Calculated properties

We ran HSE06 on O vacancy in a-InGaZnO4 (remark: a learned potential made the glass; not checked against measurements) and found that its standard deviation over samples of the long-range migration barrier from the deepest site (charge +2) is 0.14 eV.

We ran HSE06 (relaxed in HSE06) on H interstitial in an amorphous Ga-Zn mixed oxide (Ga:Zn = 1:2 by moles of metal) (remark: a learned potential made the glass; the activation energy is too high, to judge by measurements) and found that its standard deviation over samples of the long-range migration barrier from the deepest site (charge +1) is 0.12 eV.